Simulation summary

When Ca3Sr2Si2N6 in C2/c is calculated with DD-r2SCANH with spin-orbit coupling, the excess of the least direct gap over the band gap by DD-r2SCANH is 0.26 eV.